Relaxed structures from a DFT study of an ordered monolayer of the sulfonic acid C10H5F17O3S (R-SO3H → RSO3* + ½ H2, R = 1H,1H,2H,2H-perfluorodecyl) on bare Ru(0001)

They can include metastable forms, forms that only their symmetry keeps from distorting, and reference structures, such as a clean host or a free molecule. Many lattices were held, and may come from another functional. Learned potentials proposed many of the starting structures, and made any amorphous part.

A slab (20 C, 34 F, 8 H, 6 O, 40 Ru and 2 S atoms), relaxed in rev-vdW-DF2 with the first 20 atoms held:
110
Lattice="1.3485 11.6784 0 -5.394 0 0 0 0 42" pbc="T T F"
Ru -2.697 1.557 1
Ru 0 1.557 1
Ru -4.045 3.893 1
Ru -1.348 3.893 1
Ru -2.697 6.228 1
Ru 0 6.228 1
Ru -4.045 8.564 1
Ru -1.349 8.564 1
Ru -2.697 10.9 1
Ru 0 10.9 1
Ru -4.045 0.779 3.126
Ru -1.349 0.779 3.126
Ru -2.697 3.114 3.126
Ru 0 3.114 3.126
Ru -4.045 5.45 3.126
Ru -1.349 5.45 3.126
Ru -2.697 7.786 3.126
Ru 0 7.786 3.126
Ru -4.045 10.121 3.126
Ru -1.349 10.121 3.126
Ru -2.696 1.56 5.276
Ru 0.001 1.558 5.283
Ru -4.04 3.889 5.274
Ru -1.352 3.893 5.274
Ru -2.697 6.235 5.267
Ru 0.002 6.229 5.271
Ru -4.043 8.568 5.257
Ru -1.348 8.556 5.26
Ru -2.698 10.901 5.269
Ru 0.004 10.901 5.27
Ru -4.05 0.785 7.339
Ru -1.34 0.783 7.339
Ru -2.698 3.118 7.305
Ru -4.03 5.476 7.337
Ru -1.358 5.479 7.333
Ru -2.714 7.809 7.307
Ru 0.019 7.813 7.302
Ru -4.046 10.076 7.309
Ru -1.349 10.079 7.349
Ru -0.003 3.114 7.354
O -3.928 0.708 9.538
O -1.451 0.678 9.544
O -4.131 5.402 9.532
O -1.221 5.497 9.517
O -1.366 10.218 9.583
O -0.059 3.31 9.655
S -1.35 11.656 9.949
S -0.007 4.758 9.964
H -0.054 7.119 11.408
C -2.709 0.012 11.728
H -3.295 2.107 11.726
C -0.029 4.959 11.737
H -1.065 4.751 12.046
H -3.895 6.492 12.014
H -2.312 11.222 12.027
H -1.561 1.827 12.05
C 0.406 6.388 12.093
H -0.529 11.052 12.056
C -2.578 1.446 12.239
H -4.757 4.201 12.168
F 0.2 9.047 13.049
C -0.037 6.722 13.502
F -3.028 3.844 13.606
F -1.419 6.727 13.563
C -2.867 1.475 13.727
F -4.206 1.201 13.953
C 0.465 8.105 14.017
F -3.575 8.025 14.152
F -2.136 0.501 14.371
C -2.529 2.837 14.405
F -1.171 2.966 14.423
F 0.408 5.763 14.386
F -1.304 9.3 15.065
C -0.18 8.591 15.373
F -4.13 10.474 15.433
F -4.429 3.307 15.735
C -3.103 3.019 15.852
F -2.186 5.218 15.87
F -0.536 7.505 16.113
C 0.765 9.492 16.244
F -2.966 1.845 16.526
C -2.428 4.156 16.693
F -3.601 8.722 16.709
F -0.911 10.999 17.057
F -1.246 3.688 17.183
F -4.299 5.451 17.405
C 0.06 10.144 17.489
F -4.992 0.146 17.679
C -3.313 4.645 17.896
F -0.521 9.141 18.21
F -1.667 6.313 18.344
C 1.019 10.953 18.433
F -3.881 3.556 18.493
F -1.621 1.216 18.948
C -2.505 5.441 18.981
F -3.522 10.085 19.052
F -3.986 7.287 19.293
C -1.086 0.106 19.531
F -1.759 4.556 19.706
C -3.403 6.257 19.968
F -0.746 11.034 20.066
F -4.49 1.24 20.236
F -4.381 5.438 20.459
C -0.184 0.591 20.711
F -1.59 7.617 20.764
C -2.642 6.878 21.186
F -0.899 1.445 21.477
F -3.828 11.235 21.48
F -3.496 7.684 21.857
F -2.2 5.921 22.027

A slab (20 C, 34 F, 8 H, 6 O, 40 Ru and 2 S atoms), relaxed in rev-vdW-DF2 with the first 20 atoms held:
110
Lattice="-8.091 -4.6713 0 1.3485 -7.007 0 0 0 42" pbc="T T F"
Ru -6.742 -10.121 1
Ru -5.394 -7.786 1
Ru -2.697 -7.786 1
Ru -6.743 -5.45 1
Ru -4.045 -5.45 1
Ru -1.348 -5.45 1
Ru -5.394 -3.114 1
Ru -2.697 -3.114 1
Ru 0 -3.114 1
Ru -1.349 -0.779 1
Ru -6.743 -8.564 3.126
Ru -4.046 -8.564 3.126
Ru -5.394 -6.228 3.126
Ru -2.697 -6.228 3.126
Ru 0 -6.228 3.126
Ru -6.743 -3.893 3.126
Ru -4.046 -3.893 3.126
Ru -1.349 -3.893 3.126
Ru -2.697 -1.557 3.126
Ru 0 -1.557 3.126
Ru -6.747 -10.126 5.277
Ru -4.053 -10.12 5.292
Ru -5.388 -7.782 5.287
Ru -2.695 -7.792 5.281
Ru -6.738 -5.453 5.272
Ru -4.052 -5.454 5.274
Ru -1.349 -5.455 5.272
Ru -2.701 -3.113 5.271
Ru 0.002 -3.112 5.269
Ru -1.35 -0.779 5.266
Ru -6.753 -8.536 7.346
Ru -0.005 -6.279 7.312
Ru -5.419 -6.222 7.313
Ru -4.053 -3.894 7.34
Ru -1.336 -3.878 7.321
Ru -2.66 -1.536 7.311
Ru -0.008 -1.542 7.312
Ru -4.034 -8.554 7.356
Ru -2.684 -6.257 7.359
Ru -6.768 -3.925 7.368
O -1.392 -3.982 9.47
O -3.875 -3.908 9.518
O -5.457 -10.742 9.611
O -6.653 -8.572 9.561
O -4.181 -8.606 9.579
O -2.697 -6.084 9.654
S -2.647 -4.633 9.94
S -5.428 -9.306 9.986
H -2.954 -2.243 11.429
H -1.234 -2.68 11.596
C -2.58 -4.384 11.694
C -5.454 -9.269 11.777
H -5.959 -7.146 11.834
C -2.249 -2.908 11.954
H -4.659 -9.953 12.111
H -6.431 -9.692 12.063
H -4.229 -7.508 12.065
H -1.809 -5.059 12.092
H -3.561 -4.674 12.097
C -5.249 -7.846 12.304
F -1.246 -7.312 13.239
C -2.334 -2.652 13.439
F -0.535 -1.106 13.425
C -5.462 -7.796 13.813
F -5.685 -5.434 13.839
F -3.647 -2.784 13.858
C -1.822 -1.247 13.877
F -6.8 -7.967 14.109
F -3.656 -6.301 14.096
F -1.595 -3.598 14.111
F -4.784 -8.822 14.432
C -4.976 -6.447 14.442
F -0.657 -5.633 15.286
C -0.507 -8.003 15.425
F -6.73 -11.196 15.495
F -1.806 -8.102 15.834
C 0.059 -6.619 15.896
C -5.09 -6.303 16.003
F -5.305 -3.929 16.031
F -1.124 -1.974 16.026
F -3.258 -4.779 16.185
F -6.403 -6.44 16.35
F -4.375 -7.313 16.573
C -4.559 -4.932 16.573
F -0.125 -4.03 17.379
C -0.012 -6.409 17.455
F -6.208 -9.63 17.558
F -1.322 -6.471 17.836
C 0.579 -5.046 17.956
F -3.424 -9.424 18.136
C -4.61 -4.804 18.142
F -0.677 -0.415 18.058
F -2.749 -3.308 18.325
F -5.907 -4.941 18.546
F -3.869 -5.811 18.683
C -4.059 -3.436 18.694
C 0.531 -4.857 19.513
F 0.375 -2.459 19.546
F -5.7 -7.997 19.642
F -0.764 -4.933 19.939
C -6.988 -8.161 20.02
F -6.84 -10.519 20.111
F -2.748 -7.88 20.251
C -4.136 -3.284 20.253
F -5.443 -3.315 20.64
F -2.188 -1.906 20.591
C -2.171 -8.964 20.813
F -3.475 -4.318 20.848
F -7.046 -8.151 21.37
F -2.388 -8.928 22.147

A slab (20 C, 34 F, 8 H, 6 O, 40 Ru and 2 S atoms), relaxed in rev-vdW-DF2 with the first 20 atoms held:
110
Lattice="-8.091 -4.6713 0 1.3485 -7.007 0 0 0 42" pbc="T T F"
Ru -6.742 -10.121 1
Ru -5.394 -7.786 1
Ru -2.697 -7.786 1
Ru -6.743 -5.45 1
Ru -4.045 -5.45 1
Ru -1.348 -5.45 1
Ru -5.394 -3.114 1
Ru -2.697 -3.114 1
Ru 0 -3.114 1
Ru -1.349 -0.779 1
Ru -6.743 -8.564 3.126
Ru -4.046 -8.564 3.126
Ru -5.394 -6.228 3.126
Ru -2.697 -6.228 3.126
Ru 0 -6.228 3.126
Ru -6.743 -3.893 3.126
Ru -4.046 -3.893 3.126
Ru -1.349 -3.893 3.126
Ru -2.697 -1.557 3.126
Ru 0 -1.557 3.126
Ru -6.747 -10.125 5.276
Ru -4.057 -10.124 5.282
Ru -5.391 -7.783 5.279
Ru -2.7 -7.793 5.275
Ru -0.002 -7.785 5.261
Ru -6.74 -5.452 5.269
Ru -4.053 -5.452 5.281
Ru -1.35 -5.456 5.273
Ru -2.705 -3.117 5.276
Ru 0.004 -3.111 5.274
Ru -4.027 -8.543 7.312
Ru -1.342 -8.544 7.313
Ru -0.017 -6.28 7.313
Ru -5.406 -6.242 7.32
Ru -1.34 -3.876 7.314
Ru -0.001 -1.549 7.312
Ru -5.416 -10.91 7.368
Ru -6.726 -8.551 7.363
Ru -2.701 -6.268 7.379
Ru -4.064 -3.873 7.365
O -1.402 -3.921 9.429
O -5.611 -10.921 9.512
O -6.611 -8.652 9.517
O -2.683 -6.032 9.648
O -3.872 -3.865 9.583
S -2.624 -4.587 9.971
S -6.314 -9.879 10.329
H -4.214 -8.996 10.873
O 0.642 -5.715 11.069
H -1.172 -2.617 11.42
C -5.06 -9.345 11.487
C -2.415 -4.381 11.724
H -5.953 -7.39 11.842
H -2.877 -2.237 11.775
H -4.764 -10.252 12.038
H -1.6 -5.073 11.992
C -2.047 -2.919 12.016
H -3.35 -4.695 12.208
C -5.602 -8.262 12.419
F -3.461 -7.262 12.614
H -6.443 -8.647 13.015
F -0.055 -1.075 13.309
C -4.5 -7.806 13.354
F -0.83 -7.449 13.351
C -1.701 -2.769 13.481
F -5.276 -5.598 13.668
F -0.653 -3.613 13.803
C -1.276 -1.32 13.882
F -3.981 -8.883 14.042
F -2.772 -3.143 14.262
C -4.966 -6.732 14.388
F -2.775 -5.991 14.902
F -6.104 -7.196 14.984
F 0.081 -5.709 15.271
F -7.375 -4.342 15.42
C -1.209 -1.078 15.432
C -3.939 -6.363 15.513
F -4.716 -4.111 15.783
F -1.136 -8.13 15.912
C 0.776 -6.72 15.868
F -0.494 -2.092 16
F -3.725 -7.483 16.261
C -4.394 -5.224 16.498
F -2.189 -4.417 16.922
F -5.503 -5.678 17.153
F 0.689 -4.099 17.342
F -5.408 -9.734 17.428
C 0.768 -6.487 17.427
C -3.315 -4.828 17.572
F -4.032 -2.56 17.841
C -6.691 -9.798 17.891
F -0.524 -6.519 17.857
F -7.99 -5.169 18.024
F -3.039 -5.937 18.316
C -3.753 -3.687 18.558
F -1.543 -2.908 19.014
F -4.877 -4.101 19.213
C -6.67 -9.594 19.448
F -4.814 -8.057 19.449
F -6.83 -7.19 19.507
C -2.689 -3.31 19.64
C -6.071 -8.225 19.92
F 0.147 -4.993 19.928
F -5.937 -10.581 20.033
F -1.936 -8.001 19.952
F -2.432 -4.404 20.413
C -3.097 -2.154 20.615
F -6.032 -8.222 21.271
F -4.221 -2.463 21.297
F -2.088 -1.983 21.501

A slab (10 C, 17 F, 4 H, 3 O, 24 Ru and 1 S atoms), relaxed in rev-vdW-DF2 with the first 12 atoms held:
59
Lattice="-1.3485 7.007 0 -5.394 0 0 0 0 42" pbc="T T F"
Ru -5.394 1.557 1
Ru -2.697 1.557 1
Ru -4.045 3.893 1
Ru -1.349 3.893 1
Ru -5.394 6.228 1
Ru -2.697 6.228 1
Ru -4.045 0.779 3.126
Ru -1.349 0.779 3.126
Ru -5.394 3.114 3.126
Ru -2.697 3.114 3.126
Ru -4.045 5.45 3.126
Ru -1.349 5.45 3.126
Ru -5.392 1.554 5.276
Ru -2.698 1.56 5.273
Ru -4.042 3.893 5.258
Ru -1.347 3.882 5.26
Ru -5.387 6.227 5.268
Ru -2.7 6.226 5.267
Ru -1.365 0.79 7.343
Ru -5.384 3.131 7.306
Ru -2.707 3.133 7.31
Ru -4.044 5.408 7.311
Ru -1.341 5.416 7.342
Ru -4.036 0.807 7.356
O -1.291 0.636 9.533
O -1.268 5.566 9.534
O -4.212 0.771 9.608
S -1.374 6.988 9.961
F -3.596 5.014 10.947
H -1.067 4.8 11.828
C -1.458 6.936 11.763
H -4.524 0.288 12.1
H -0.879 0.659 12.054
C -3.143 5.063 12.239
F -2.457 2.799 12.272
C -1.707 5.537 12.333
F -4.64 3.203 12.417
C -3.398 3.629 12.82
F -3.989 5.944 12.905
H -1.429 5.549 13.401
F -3.306 1.104 14.04
C -3.363 3.475 14.38
F -5.172 1.997 14.846
F -2.087 3.728 14.816
C -3.808 2.053 14.881
F -4.203 4.384 14.952
F -5.804 6.604 15.929
F -1.992 1.432 16.263
C -3.327 1.693 16.326
C -4.066 0.436 16.94
F -3.527 2.761 17.149
F -3.538 5.994 17.262
F -5.173 0.874 17.598
F -5.94 4.661 17.862
C -4.544 6.617 17.942
C -5.323 5.505 18.723
F -2.658 0.47 18.857
F -4.436 4.801 19.46
F -6.245 6.039 19.549

A slab (10 C, 17 F, 4 H, 3 O, 24 Ru and 1 S atoms), relaxed in rev-vdW-DF2 with the first 12 atoms held:
59
Lattice="-1.3485 7.007 0 -5.394 0 0 0 0 42" pbc="T T F"
Ru -5.394 1.557 1
Ru -2.697 1.557 1
Ru -4.045 3.893 1
Ru -1.349 3.893 1
Ru -5.394 6.228 1
Ru -2.697 6.228 1
Ru -4.045 0.779 3.126
Ru -1.349 0.779 3.126
Ru -5.394 3.114 3.126
Ru -2.697 3.114 3.126
Ru -4.045 5.45 3.126
Ru -1.349 5.45 3.126
Ru -5.392 1.556 5.274
Ru -2.696 1.561 5.27
Ru -4.043 3.895 5.259
Ru -1.347 3.884 5.263
Ru -5.387 6.225 5.267
Ru -2.7 6.227 5.268
Ru -4.033 0.801 7.343
Ru -1.362 0.796 7.345
Ru -5.381 3.134 7.307
Ru -2.708 3.134 7.309
Ru -4.046 5.409 7.311
Ru -1.347 5.417 7.351
O -4.157 0.744 9.554
O -1.246 0.705 9.553
O -1.324 5.585 9.573
S -5.386 0.013 9.956
H -2.965 5.585 11.602
C -5.374 0.047 11.741
H -0.214 1.086 12.011
H -5.68 6.853 12.028
F -6.202 4.203 12.217
C -2.317 6.051 12.364
F -3.251 3.275 12.995
C -1.565 4.95 13.091
H -2.96 6.561 13.094
C -2.494 3.983 13.891
F -6.076 5.517 13.998
F -0.804 2.302 14.135
F -3.091 1.036 14.525
F -3.332 4.75 14.656
C -1.76 2.98 14.85
C -2.702 1.903 15.512
F -1.144 3.696 15.828
F -3.81 2.514 16.021
F -0.954 0.413 16.144
F -5.016 6.338 16.417
C -2.03 1.076 16.67
C -2.985 0.034 17.364
F -2.882 5.151 17.485
F -1.596 1.934 17.635
F -3.882 0.727 18.128
C -3.583 6.011 18.277
F -5.462 4.524 18.439
F -2.71 6.672 19.092
C -4.516 5.14 19.184
F -3.76 4.197 19.79
F -5.117 5.888 20.131

A slab (10 C, 17 F, 4 H, 3 O, 24 Ru and 1 S atoms), relaxed in rev-vdW-DF2 with the first 12 atoms held:
59
Lattice="-1.3485 7.007 0 -5.394 0 0 0 0 42" pbc="T T F"
Ru -5.394 1.557 1
Ru -2.697 1.557 1
Ru -4.045 3.893 1
Ru -1.349 3.893 1
Ru -5.394 6.228 1
Ru -2.697 6.228 1
Ru -4.045 0.779 3.126
Ru -1.349 0.779 3.126
Ru -5.394 3.114 3.126
Ru -2.697 3.114 3.126
Ru -4.045 5.45 3.126
Ru -1.349 5.45 3.126
Ru -5.392 1.551 5.267
Ru -2.693 1.56 5.261
Ru -4.041 3.888 5.269
Ru -1.351 3.89 5.271
Ru -5.393 6.227 5.27
Ru -2.695 6.232 5.266
Ru -4.033 0.8 7.306
Ru -1.359 0.796 7.309
Ru -2.698 3.07 7.315
Ru -4.033 5.466 7.332
Ru -1.36 5.468 7.339
Ru -5.395 3.075 7.367
O -4.143 5.405 9.504
O -1.231 5.421 9.528
O -5.395 3.272 9.664
S -5.385 4.72 9.966
H -3.521 0.02 11.263
C -5.338 4.945 11.734
C -5.412 6.451 12.033
H -6.456 6.793 12.039
H -4.39 4.492 12.061
H -6.178 4.38 12.166
F -2.537 1.926 12.966
F -4.705 1.769 13.427
F -3.441 6.381 13.357
C -4.774 6.762 13.366
C -3.465 1.272 13.74
F -5.392 6.053 14.378
F -3.487 3.882 14.708
C -3.184 1.569 15.249
F -1.461 3.222 15.335
C -2.799 3.061 15.558
F -2.153 0.783 15.669
F -4.31 1.241 15.949
F -2.208 5.604 16.427
C -3.145 3.48 17.028
F -4.494 3.644 17.093
C -2.441 4.804 17.508
F -2.781 2.47 17.871
F -4.323 6.209 17.957
F -1.249 4.471 18.074
F -0.5 0.546 18.374
C -3.257 5.617 18.565
C -2.441 6.745 19.283
F -3.706 4.755 19.527
F -1.943 0.475 20.032
F -1.494 6.227 20.092

A slab (10 C, 17 F, 4 H, 3 O, 28 Ru and 1 S atoms), relaxed in rev-vdW-DF2 with the first 14 atoms held:
63
Lattice="-5.394 -4.6713 0 1.3485 -7.007 0 0 0 42" pbc="T T F"
Ru -4.045 -10.121 1
Ru -2.697 -7.786 1
Ru 0 -7.786 1
Ru -4.045 -5.45 1
Ru -1.348 -5.45 1
Ru -2.697 -3.114 1
Ru 0 -3.114 1
Ru -4.045 -8.564 3.126
Ru -1.348 -8.564 3.126
Ru -2.697 -6.228 3.126
Ru 0 -6.228 3.126
Ru -4.045 -3.893 3.126
Ru -1.348 -3.893 3.126
Ru 0 -1.557 3.126
Ru -4.044 -10.126 5.28
Ru -2.687 -7.781 5.273
Ru 0.003 -7.796 5.272
Ru -4.043 -5.451 5.263
Ru -1.348 -5.449 5.281
Ru -2.703 -3.112 5.272
Ru 0.004 -3.116 5.28
Ru -1.347 -8.564 7.318
Ru -2.72 -6.222 7.322
Ru -4.038 -3.92 7.322
Ru 0.019 -1.54 7.321
Ru -4.006 -8.55 7.358
Ru -0.005 -6.269 7.362
Ru -1.379 -3.867 7.363
O -4.12 -8.683 9.573
O -0.068 -6.093 9.577
O -1.205 -3.888 9.579
S 0 -4.662 9.981
F -4.598 -6.346 11.453
C -0.008 -4.693 11.783
H -3.36 -8.611 11.909
H 0.135 -5.753 12.039
H -1.022 -4.394 12.082
C -4.314 -8.528 12.451
C -4.643 -7.052 12.629
F -3.509 -4.167 12.826
F -0.526 -2.23 13.14
F -2.377 -6.577 13.153
H -4.167 -8.94 13.461
C -3.648 -6.398 13.644
C -3.819 -4.872 13.957
F -5.125 -4.621 14.279
F -1.631 -9.085 14.404
F -3.761 -7.092 14.821
F -1.601 -4.526 14.755
C -2.904 -4.352 15.135
C -3.126 -2.846 15.523
F -0.819 -7.038 15.915
F -3.058 -9.722 15.985
F -0.862 -2.434 16.179
F -3.143 -5.091 16.253
C -2.144 -2.309 16.631
C -1.022 -7.815 17.021
F -2.301 -7.649 17.46
F -2.293 -3.068 17.755
F -0.127 -0.388 17.795
C -0.077 -7.266 18.142
F -0.35 -5.95 18.308
F -0.287 -7.903 19.311

A slab (10 C, 17 F, 4 H, 3 O, 28 Ru and 1 S atoms), relaxed in rev-vdW-DF2 with the first 14 atoms held:
63
Lattice="-5.394 -4.6713 0 1.3485 -7.007 0 0 0 42" pbc="T T F"
Ru -4.045 -10.121 1
Ru -2.697 -7.786 1
Ru 0 -7.786 1
Ru -4.045 -5.45 1
Ru -1.348 -5.45 1
Ru -2.697 -3.114 1
Ru 0 -3.114 1
Ru -4.045 -8.564 3.126
Ru -1.348 -8.564 3.126
Ru -2.697 -6.228 3.126
Ru 0 -6.228 3.126
Ru -4.045 -3.893 3.126
Ru -1.348 -3.893 3.126
Ru 0 -1.557 3.126
Ru -4.045 -10.128 5.268
Ru -2.692 -7.787 5.28
Ru 0.001 -7.783 5.267
Ru -1.342 -5.453 5.267
Ru -4.044 -5.448 5.281
Ru -2.695 -3.117 5.283
Ru 0.001 -3.118 5.28
Ru -4.06 -8.54 7.319
Ru -2.71 -6.256 7.32
Ru 0.002 -6.231 7.324
Ru 0.031 -1.557 7.319
Ru -1.343 -8.529 7.361
Ru -4.078 -3.91 7.369
Ru -1.316 -3.917 7.363
O -1.363 -8.69 9.569
O -3.923 -3.848 9.607
O -1.44 -3.812 9.576
S -2.689 -3.111 9.98
F -0.01 -7.045 11.499
H -0.575 -2.412 11.736
C -2.655 -3.102 11.761
H -2.577 -4.163 12.044
H -2.283 -9.729 12.085
C -1.486 -2.307 12.348
C -0.4 -7.82 12.564
F -1.743 -7.575 12.784
F -4.26 -9.781 13.244
H -1.263 -2.745 13.331
F -5.041 -5.298 13.638
C 0.379 -7.303 13.811
F -0.957 -5.307 13.943
C 0.316 -5.771 14.119
F -0.098 -7.967 14.916
F 0.491 -3.126 15.037
F -2.841 -8.567 15.331
C 0.76 -5.433 15.592
C -4.125 -8.638 15.783
F -3.623 -10.944 15.962
F -0.31 -5.634 16.413
F -3.226 -6.095 16.5
C -4.175 -8.153 17.277
C -3.209 -6.954 17.564
F -0.062 -3.106 17.565
F -1.95 -7.45 17.72
F -3.825 -9.187 18.096
F -4.686 -5.406 18.661
C -3.557 -6.124 18.841
F -2.54 -5.269 19.093
F -3.717 -6.943 19.905

A slab (10 C, 17 F, 4 H, 3 O, 28 Ru and 1 S atoms), relaxed in rev-vdW-DF2 with the first 14 atoms held:
63
Lattice="-5.394 -4.6713 0 1.3485 -7.007 0 0 0 42" pbc="T T F"
Ru -4.045 -10.121 1
Ru -2.697 -7.786 1
Ru 0 -7.786 1
Ru -4.045 -5.45 1
Ru -1.348 -5.45 1
Ru -2.697 -3.114 1
Ru 0 -3.114 1
Ru -4.045 -8.564 3.126
Ru -1.348 -8.564 3.126
Ru -2.697 -6.228 3.126
Ru 0 -6.228 3.126
Ru -4.045 -3.893 3.126
Ru -1.348 -3.893 3.126
Ru 0 -1.557 3.126
Ru -4.039 -10.122 5.27
Ru -2.697 -7.79 5.285
Ru 0.005 -7.786 5.277
Ru -1.347 -5.45 5.28
Ru -4.043 -5.447 5.264
Ru -2.697 -3.119 5.266
Ru 0.003 -3.117 5.282
Ru -1.366 -8.539 7.319
Ru -0.013 -6.254 7.32
Ru -2.666 -6.229 7.321
Ru -4.045 -3.891 7.323
Ru -4.013 -8.591 7.381
Ru -1.38 -3.908 7.361
Ru 0.009 -1.523 7.35
O -0.005 -1.66 9.526
O -1.273 -3.795 9.557
O -4.19 -8.488 9.688
S -0.041 -3.077 9.992
H -0.541 -8.624 11.162
C -0.223 -2.91 11.759
C -1.565 -2.206 12.037
H -4.748 -6.992 12.087
H -0.167 -3.917 12.197
H -2.353 -2.941 12.252
F -1.565 -6.49 12.537
F 0.877 -7.306 12.94
C -0.1 -8.25 13.195
F -2.483 -8.33 13.375
C -1.421 -7.469 13.49
F -3.649 -6.013 14.336
F -1.079 -1.906 14.351
F -2.014 -4.526 14.557
C -1.473 -6.818 14.911
C -2.54 -5.683 15.061
F -0.253 -6.284 15.201
F -3.006 -10.7 15.69
F -1.758 -7.801 15.813
C -2.977 -5.454 16.552
C -3.64 -4.052 16.799
F -3.858 -6.439 16.883
F -2.639 -3.148 16.992
F -4.468 -9.073 17.399
F -1.88 -5.554 17.357
F 1.048 -7.127 17.779
C -4.598 -4.022 18.036
C -3.781 -9.613 18.43
F -2.775 -8.783 18.777
F -3.927 -4.537 19.109
F 0.779 -5.074 19.485
